Compound & System & Functional & Remark & Result \\
\hline
RuCp2 adsorbed on α-cristobalite SiO2(101) with 2.4 OSiMe3 and 2.4 OH per nm² & adsorbed as the whole molecule, 0.61 per square nanometre & HSE06-D3//r²SCAN+rVV10 & not checked against measurements; one of several forms of this termination & adsorption energy, negative when adsorption is favourable -0.54 eV \\
Al(CH3CH(CH2)CH3)2(acac) adsorbed on Al/Ir-terminated IrAl(110) & acac: acetylacetonate & optB88-vdW//rev-vdW-DF2 & the same calculation in rev-vdW-DF2 missed its lab check & surface binding energy of the adsorbate, E$_b$ (negative if bound) -1.98 eV; formation energy relative to Al(s), CH$_4$(g), H$_2$O(g) and H$_2$(g) 6.15 eV \\